{"formula": "intermetallic CoAuCu2Zn4", "sg": "Pmmm, orthorhombic", "xc": "TPSS", "calculated Eg [eV]": 0.0}
{"formula": "intermetallic TiZr2Al", "sg": "R-3m, rhombohedral", "xc": "r²SCAN", "atomic volume [A^3/atom]": 20}
{"formula": "ScPb2TaO6 (scandium lead tantalum oxide)", "sg": "P4/mmm, tetragonal", "case": "Pmmm prior to relaxation", "xc": "r²SCAN", "mass density [g/cm^3]": 9.065, "mean NN distance [angstrom]": 2.145, "unit-cell parameter a [angstrom]": 4.056, "cell length c [angstrom]": 8.197, "closest interatomic contact involving lead [angstrom]": 2.713}
{"formula": "FeNbS2Se2", "sg": "P-6m2, hexagonal", "xc": "LDA", "electronic density of states near the Fermi level (within about 0.2 eV) [states/eV per atom]": 0.744, "spin polarization near the Fermi level [%]": -13.77, "largest single-site spin moment (m_max) [μ_B]": 1.554}
{"formula": "Ba2BiTaO6", "sg": "R-3", "case": "-3% biaxial strain in the (0001) plane, other dimensions held", "xc": "GGA-PBEsol", "average electron effective mass [m0]": 0.49}
{"formula": "SiGe5N8", "sg": "Pm, monoclinic", "case": "biaxial ε∥ = -0.75%, (001) plane", "xc": "r²SCAN", "E_strain [meV atom⁻¹]": 1.870, "avg. in-plane stress (+ = tension) [GPa]": -3.026}
{"formula": "MgZn3S2Se2", "sg": "Amm2, orthorhombic", "xc": "SevenNet-0 (machine-learned potential)", "atomic volume [A^3/atom]": 23}
{"formula": "Ga3AlPAs3", "sg": "Cm, monoclinic", "case": "biaxial ε∥ = +2.4%, (010) plane", "xc": "GLLB-SC", "calculated smallest valence-to-conduction band gap at the same k-point [eV]": 1.224}